* beta-MoB2 in R-3m, +1.5% biaxial strain in the (0001) plane: PBEsol density of states within about 0.2 eV of the Fermi level 0.309 states/eV per atom, Drude plasma energy (mean over directions) 6.066 eV, Drude plasma energy (in the basal plane) 5.417 eV, Drude plasma energy (along c) 7.189 eV, resistivity times mean free path, ρλ (mean over directions) 9.135 10⁻¹⁶ Ω m², resistivity times mean free path, ρλ (in the basal plane) 10.71 10⁻¹⁶ Ω m²
* hcp Mg in P63/mmc, No. 194, ε_biax = +1.5% in the (0001) plane, all other strains zero: PBEsol density of states within about 0.2 eV of the Fermi level 0.436 states/eV per atom, mean Fermi velocity 9.253 10⁵ m/s, Drude plasma energy (mean over directions) 7.737 eV, Drude plasma energy (in the basal plane) 7.619 eV, Drude plasma energy (along c) 7.968 eV, resistivity times mean free path, ρλ (mean over directions) 9.513 10⁻¹⁶ Ω m²
* LuNiC2 in Amm2, No. 38, at the lattice parameters of LaNiC2: r2SCAN density of states within about 0.2 eV of the Fermi level 0.255 states/eV per atom, mean Fermi velocity 4.731 10⁵ m/s, Drude plasma energy (mean over directions) 3.473 eV, resistivity times mean free path, ρλ (mean over directions) 20.57 10⁻¹⁶ Ω m²
* SiTiN2 in P4/nmm, No. 129: PBEsol density of states within about 0.2 eV of the Fermi level 0.385 states/eV per atom
* LaAlGe in I41md, No. 109: PBEsol (remark: doubtful) density of states within about 0.2 eV of the Fermi level 0.191 states/eV per atom
* 3R-CaSi2 in R-3m, No. 166, +2.4% uniaxial deformation along [11-20], cell otherwise fixed: PBE density of states within about 0.2 eV of the Fermi level 0.234 states/eV per atom, mean Fermi velocity 4.159 10⁵ m/s, Drude plasma energy (mean over directions) 2.435 eV, resistivity times mean free path, ρλ (mean over directions) 40.67 10⁻¹⁶ Ω m²
* NiAs-type IrSn: PBEsol density of states within about 0.2 eV of the Fermi level 0.391 states/eV per atom, mean Fermi velocity 7.981 10⁵ m/s, Drude plasma energy (mean over directions) 6.325 eV, Drude plasma energy (in the basal plane) 6.836 eV, Drude plasma energy (along c) 5.151 eV, resistivity times mean free path, ρλ (mean over directions) 10.99 10⁻¹⁶ Ω m²
* LuAu2 in Fd-3m, No. 227: r2SCAN density of states within about 0.2 eV of the Fermi level 0.677 states/eV per atom